Simulation summary

trigonal HfZr3S4Se4 [P3, No. 143], Sb-on-S substitution (Sb_S) (next to 1 Hf and 2 Zr), sublattice concentration 1/12 by HSE06+D3(BJ) (remark: doubtful: it includes the strain energy of another functional's geometry) → substitutional energy 3.52 eV
L12 NbRu3, Ta-on-Nb substitution (Ta_Nb), sublattice concentration 1/8 by DFT (LDA) (remark: doubtful: it includes the strain energy of another functional's geometry) → substitutional energy -0.25 eV
tetragonal RhPd4Zn5 [P4/mmm, No. 123], Cd-on-Zn substitution (Cd_Zn) (site 1 of 3), sublattice concentration 1/20 by DFT-r2SCAN → substitutional energy 0.59 eV
cubic TaRhCu4 [F-43m, No. 216], Fe-on-Rh substitution (Fe_Rh), sublattice concentration 1/4 by PET-OMat-S (machine-learned potential) → substitutional energy 1.52 eV
orthorhombic SrHfO3 [Cmcm, No. 63], In-on-Sr substitution (In_Sr) (4-fold site), sublattice concentration 1/8 by r2SCAN+D3(BJ) (remark: doubtful: it includes the strain energy of another functional's geometry) → substitutional energy 5.54 eV
Sn2GeSiO8 [C2], Sb substituting for Sn, 1 in 4 by DFT-r2SCAN (remark: doubtful: it includes the strain energy of another functional's geometry) → substitutional energy 1.51 eV
tetragonal PbO [I4/m, No. 87], Bi-on-Pb substitution (Bi_Pb), sublattice concentration 1/12 by vdW-DF3-opt2 → substitutional energy 0.72 eV
Ti2ZnN MAX phase, Sb-on-Zn substitution (Sb_Zn), sublattice concentration 1/8 by DFT-PBEsol → substitutional energy -1.34 eV